Computed values

* clean Pt(111), one impact of a neutral 6.8 eV Xe atom, incident at 30° from the normal, on a line that passes 1.91 Å from Pt at the top and 0.58 Å from Pt at the top, slab at 0 K, depths below the host's highest atom, negative above it: r²SCAN molecular dynamics (remark: one trajectory, not a mean) kinetic energy of the slab (at 1.3 fs) 0.00 eV, kinetic energy of the slab (at 24 fs) 0.00 eV, kinetic energy of the slab (at 44.4 fs) 0.00 eV, kinetic energy of the slab (at 64.9 fs) 0.00 eV, kinetic energy of the slab (at 86.6 fs) 0.08 eV, kinetic energy of the slab (at 119.7 fs) 1.66 eV
* bare W(100), one impact of a neutral 15 eV He atom, incident along the normal, on a line that passes 1.29 Å from W at the top and 1.64 Å from W at the top, slab at 0 K, depths below the host's highest atom, negative above it: r²SCAN molecular dynamics (remark: one trajectory, not a mean) kinetic energy of the slab (at 17.3 fs) 0.33 eV, kinetic energy of the slab (at 23.1 fs) 1.46 eV, kinetic energy of the slab (at 32.9 fs) 2.36 eV, kinetic energy of the slab (at 42 fs) 2.70 eV, kinetic energy of the slab (at 51 fs) 2.27 eV, kinetic energy of the slab (at 59.3 fs) 1.78 eV
* bare Si(100) p(2x2) slab with tilted dimers, one impact of a neutral 50 eV Ar atom, incident at 30° from the normal, on a line that passes 0.40 Å from Si 0.7 Å below the top and 1.33 Å from Si 1.4 Å below the top, slab at 0 K, depths below the host's highest atom, negative above it: r²SCAN molecular dynamics (remark: one trajectory, not a mean) kinetic energy of the slab (at 0.8 fs) 0.00 eV, kinetic energy of the slab (at 5 fs) 0.00 eV, kinetic energy of the slab (at 9.2 fs) 0.00 eV, kinetic energy of the slab (at 13.4 fs) 0.00 eV, kinetic energy of the slab (at 17.6 fs) 0.03 eV, kinetic energy of the slab (at 22.2 fs) 2.96 eV
* uncovered (-111) face of HfO₂ in the monoclinic phase, one impact of a neutral 25 eV Ar atom, incident along the normal, on a line that passes 0.83 Å from O 1.0 Å below the top and 1.46 Å from Hf 1.5 Å below the top, slab at 0 K, depths below the host's highest atom, negative above it: r²SCAN molecular dynamics (remark: one trajectory, not a mean) kinetic energy of the slab (at 207.8 fs) 8.25 eV